Simulation summary

Al3Ni5RuTe (No. 129) was studied in hybrid DFT (HSE06), where its largest site-resolved magnetic moment equals 0.75 Bohr magnetons and its volume magnetization μ0M equals 0.05 T.

Within DFT (r2SCAN), B2Dy3Ni13 (No. 191) (remark: 4f moments left out; the magnetic order is undecided) is found to have a largest site-resolved magnetic moment of 0.49 Bohr magnetons, a volume magnetization μ0M of 0.00 T, an absolute value of the spin polarization at EF of 0.00 % and an energy change from FM to the most stable non-FM ordering of -2 meV per magnetic atom.